Simulation summary

| Compound | Space group | System | Method | Remark | Result |
|---|---|---|---|---|---|
| Sr3Fe2RuO9 | P-3m1 | (01-12) surface, ending in half a plane of O over SrFeO, 2 O and SrFeO | r²SCAN | - | work function 4.62 eV |
| cubic calcium iron titanium oxide CaFe3Ti4O12 | Im-3, no. 204 | neutral iron vacancy, Fe-rich conditions | r2SCAN+U | - | formation energy 1.92 eV |
| zinc-blende InAs | F-43m | Se on As's site, in the growth that favours it most | r2SCAN+rVV10 with HSE06 band edges | further charges may be stable | formation energy with Fermi level in mid gap -0.26 eV |
| rhombohedral Sc-Ni-Pt-Zn compound Sc4NiPt2Zn | R-3m, no. 166 | (11-20) surface, outermost layer Sc4NiPt2Zn, subsurface Sc4NiPt2Zn | r²SCAN | - | work function 3.65 eV |